| Crystal | Space group | Theory | Remark | Magnetic moment per atom [μB/atom] |
|---|---|---|---|---|
| FeAu2Ni | P4/mmm | LAK | not the ground state | 1.01 |